First-principles data

Compound  System  Theory  Remark  Result
NH3 overlayer on Rh(100)  in-plane cell area 1.16 nm²  rev-vdW-DF2  at best metastable in rev-vdW-DF2; a forced packing, past saturation  work function of the adsorbate-covered surface at 8.6 per nm² 2.32 eV; Δq_Bader per adsorbate (mean, negative for electron gain) at 8.6 nm⁻² -0.02 e
adlayer of dmap on Al/Cu-terminated η2-CuAl(001) (axes b < c < a)  1.23 nm² cell, dmap: 1-dimethylamino-2-propoxide  rev-vdW-DF2  -  work function of the adsorbate-covered surface at 3.2 per nm² 3.25 eV; Δq_Bader per adsorbate (mean, negative for electron gain) at 3.2 nm⁻² -0.90 e